Computed values

At the HISS level, interstitial O in amorphous In-Ga oxide (In:Ga = 1:5) (at a site where it rests at charge 0 as a peroxide ion, with O bonded to Ga at 1.94 Å, Ga at 1.95 Å, and O bonded to Ga at 1.94 Å) (remark: a learned potential made the glass; not checked against measurements, and a related check on crystals missed; a single hole may be bound too weakly; one site in one model) shows an acceptor level (0/1−) below Ec of 1.05 eV and an acceptor level (0/1−) above Ev of 2.73 eV.